Computed values

formula & case & functional & remark & result \\
\hline
amorphous SiO2 with 1.4 free OH per nm² & one impact of a neutral 25 eV Ne atom, incident along the normal, aimed at a point 0.1 Å from the highest Si atom, on a line that passes 1.28 Å from O at the top and 1.96 Å from H 0.1 Å above the top, slab at 0 K, depths below the host's highest atom, negative above it & r2SCAN molecular dynamics & the total energy wasn't well conserved; one trajectory, not a mean; a learned potential made the glass & potential energy gain after 30.1 fs 7.59 eV; potential energy gain after 37.6 fs 7.51 eV; potential energy gain after 45.1 fs 9.76 eV; potential energy gain after 85.6 fs 9.87 eV; potential energy gain after 247.2 fs 6.90 eV \\
(2×1)-reconstructed silicon (100) surface with one fluorine atom bonded to each dimer atom & recoil ejection of Si from the surface, θ = 0° kick along the outward normal to Si, 13.61 eV, anchored by 4 Si-Si bonds, 2.71 Å below the highest atom, 1.18 nm² cell, 0 K, single trajectory & r2SCAN molecular dynamics & - & potential energy gain after 55.36 fs 8.41 eV; potential energy gain after 67.39 fs 9.06 eV; potential energy gain after 78.66 fs 9.64 eV; potential energy gain after 93.81 fs 9.93 eV; potential energy gain after 110.54 fs 10.41 eV \\
(100) surface of TiN, initially bare, with 5.6 hydrogen atoms added per square nanometer & recoil ejection of TiH from the surface, 8.847 eV recoil of TiH as a whole along the outward surface normal, with 4 Ti-N and 1 Ti-H bonds to the surface and Ti 2.19 Å below the highest atom, 0.71 nm² cell, 0 K, single trajectory & r2SCAN molecular dynamics & - & potential energy gain after 8.8 fs 0.81 eV; potential energy gain after 18.97 fs 2.36 eV; potential energy gain after 29.24 fs 3.84 eV; potential energy gain after 42.74 fs 5.44 eV; potential energy gain after 59.24 fs 6.25 eV; potential energy gain after 78.74 fs 6.87 eV \\
monoclinic-phase HfO2 (-111), bare prior to replacing O with 2 Br (0.8 per square nanometre) & recoil ejection of HfBr2 from the surface, outward-normal kick to the whole HfBr2 group incl. shared ligands, 5 Hf-O and 3 Br-Hf bonds to the surface, Hf 1.98 Å below the highest atom, 1.31 nm² cell, 0 K, one trajectory, 18.18 eV recoil & r2SCAN molecular dynamics & - & potential energy gain after 172.42 fs 12.17 eV; potential energy gain after 220.42 fs 12.27 eV; potential energy gain after 283.32 fs 12.69 eV \\